| formula | case | functional | distance from O to its nearest bonded Ru neighbour [Å] | d_max(O–Ru) [Å] | d(O–Nb_ads) [Å] |
|---|---|---|---|---|---|
| Ru(0001), with a quarter layer of O in hcp hollows (2×2) | surface O atom (bonded to 3 Ru, and to Nb of the adsorbate; 0.1 Å above the adsorbate-free surface's top heavy atom) beside intact adsorbed NbCl5, coverage 0.99 per nm² | r2SCAN+rVV10 | 2.03 | 2.07 | 2.04 |